cubic Ni [Fm-3m], close-packed step with a triangular microfacet (type B) between (111) terraces, unreconstructed, one layer high, from the vicinal (331) surface with terraces 5.0 Å wide by DFT (PBEsol) (remark: the same calculation in r2SCAN+rVV10 missed its lab check) → step formation energy E_step per unit cell along the step 425 meV, step line energy 173.7 meV/Å